Simulation summary

α-AlF3(01-12) + 1 AlF3, added Al atom (originally bonded to 5 F) carrying 1 en (en = ethylenediamine), 1.92 nm² cell
functional: r2SCAN+rVV10
Bader charge of the Al atom: 2.60 e
total Bader charge on the ligands: 0.10 e
distance the Al atom is displaced outwards: 0.63 Å
minimum Al-surface bond length: 1.79 Å
number of bonds still linking the Al atom to the surface: 2